compound; symmetry; case; method; nearest-neighbour Mg–Se distance, charge state +2 [Å]
rock-salt PbSe; Fm-3m; interstitial Mg; HSE06; 2.57